First-principles data

ordered SiAs₀.₅P₀.₅, sheet, biaxially strained in plane by +1% | HSE06@PBE (remark: doubtful) | electron affinity χ: 3.6 eV
Bi₂SSeTe, sheet | PBE (remark: doubtful) | electron affinity χ: 5.1 eV
ZrSSe, sheet | optB88-vdW (remark: doubtful) | electron affinity χ: 5.3 eV
hafnium zirconium tin sulfide (HfZrSn₂S₈), sheet | LDA | electron affinity χ: 5.6 eV